Computed values

When Ir₆Pd₃Cs₂Te₁₂ (space group P3̄1m) is calculated with DFT-r2SCAN, the energy of formation is -0.37 eV/atom.

We ran DFT-r2SCAN on HgPd₉Ca₂ (space group P4/mmm) and found that its energy of formation is -0.39 eV/atom.